orthorhombic NaVO$_{3}$ (Cmcm) / r2SCAN+U+rVV10 / modulus of rigidity: 26 GPa / Young modulus: 68 GPa
rhombohedral MgVO$_{2}$ (R-3m) / r2SCAN / modulus of rigidity: 121 GPa / Young modulus: 296 GPa
triclinic BaBi$_{2}$O$_{4}$ (P1) / r2SCAN / modulus of rigidity: 15 GPa / Young modulus: 40 GPa
orthorhombic TaPd$_{2}$ (Immm) / r2SCAN / modulus of rigidity: 78 GPa / Young modulus: 209 GPa
cubic Cs$_{3}$BiS$_{3}$ (P2$_{1}$3) / r2SCAN / modulus of rigidity: 6 GPa / Young modulus: 15 GPa
orthorhombic CaAl$_{2}$S$_{4}$ (Fddd) / r2SCAN / modulus of rigidity: 27 GPa / Young modulus: 68 GPa
monoclinic PbTeO$_{3}$ / r2SCAN / modulus of rigidity: 16 GPa / Young modulus: 39 GPa
Cs3BSe3 (R-3c) / r2SCAN / modulus of rigidity: 6 GPa / Young modulus: 15 GPa
orthorhombic CaWO$_{4}$ (Pbcn) / r2SCAN / modulus of rigidity: 35 GPa / Young modulus: 91 GPa; vs expt.: CaWO4 (I41/a): Young's modulus = 96 GPa; CaWO4 (tetragonal, I41/a): shear modulus = 37.23 GPa (293 K, Hill average of measured adiabatic single-crystal elastic constants)
trigonal CoGa$_{5}$(BO$_{3}$)$_{6}$ (P321) / r2SCAN / modulus of rigidity: 123 GPa / Young modulus: 311 GPa
triclinic Ga$_{16}$Al$_{15}$Si$_{2}$As$_{31}$ (P1) / r2SCAN / modulus of rigidity: 47 GPa / Young modulus: 116 GPa
monoclinic KCa$_{4}$Fe$_{2}$TiSbO$_{11}$ (P2$_{1}$) / r2SCAN / modulus of rigidity: 35 GPa / Young modulus: 88 GPa
hexagonal Zr$_{2}$CO (P6$_{3}$/mmc) / r2SCAN / modulus of rigidity: 126 GPa / Young modulus: 315 GPa
tetragonal Ba$_{4}$La$_{2}$Cu$_{5}$TaO$_{14}$ (P4/mbm) / PBEsol / modulus of rigidity: 53 GPa / Young modulus: 136 GPa
Rb2Cr4O7 (P21/m) / r2SCAN / modulus of rigidity: 67 GPa / Young modulus: 169 GPa
rhombohedral LiCoV$_{4}$O$_{8}$ (R3m) / r2SCAN / modulus of rigidity: 64 GPa / Young modulus: 172 GPa
LaNbO4 (C2/c) / r2SCAN+rVV10 / modulus of rigidity: 55 GPa / Young modulus: 144 GPa
triclinic Sr$_{2}$Ca$_{3}$V$_{3}$O$_{13}$ (P-1) / r2SCAN+rVV10 / modulus of rigidity: 37 GPa / Young modulus: 97 GPa
triclinic Li$_{16}$Ni$_{4}$MoO$_{4}$(PO$_{4}$)$_{7}$ (P1) / r2SCAN+U / modulus of rigidity: 29 GPa / Young modulus: 73 GPa
trigonal Hf$_{12}$GaC$_{9}$Bi$_{6}$ (P-31m) / r2SCAN / modulus of rigidity: 50 GPa / Young modulus: 123 GPa
tetragonal Ga$_{2}$CrS$_{4}$ (I-4) / r2SCAN / modulus of rigidity: 22 GPa / Young modulus: 56 GPa
VFe3B4 (Pmm2) / r2SCAN / modulus of rigidity: 190 GPa / Young modulus: 455 GPa
tetragonal Zr$_{6}$Co$_{5}$Bi$_{6}$ (P-4m2) / r2SCAN / modulus of rigidity: 60 GPa / Young modulus: 154 GPa
Rb3Nb8O12 (I4/mmm) / PBEsol / modulus of rigidity: 63 GPa / Young modulus: 156 GPa
rhombohedral Sc$_{2}$TeS (R3m) / r2SCAN+rVV10 / modulus of rigidity: 57 GPa / Young modulus: 142 GPa
rhombohedral RbPb$_{2}$BiSe$_{4}$ (R-3m) / r2SCAN+rVV10 / modulus of rigidity: 22 GPa / Young modulus: 56 GPa
monoclinic ZnSnP$_{2}$ (Cm) / r2SCAN / modulus of rigidity: 43 GPa / Young modulus: 108 GPa
hexagonal Zr$_{2}$TaWC$_{4}$ (P6$_{3}$/mmc) / r2SCAN / modulus of rigidity: 199 GPa / Young modulus: 488 GPa
orthorhombic Pr$_{2}$NiO$_{4}$ (Cmce) / r2SCAN+U / modulus of rigidity: 74 GPa / Young modulus: 190 GPa
β′-MoO$_{3}$ (P2$_{1}$/c) / r2SCAN+U+rVV10 / modulus of rigidity: 31 GPa / Young modulus: 75 GPa
cubic Ir$_{3}$Si$_{7}$ (Im-3m) / r2SCAN / modulus of rigidity: 126 GPa / Young modulus: 315 GPa
Al3AsP2 (Cmc21) / r2SCAN+rVV10 / modulus of rigidity: 47 GPa / Young modulus: 120 GPa